Simulation summary

We ran PBEsol on SnHg3Se4(1 0 0) in I-42m, #121 (9.4 Å film) and found that its computed band gap is 0.0 eV.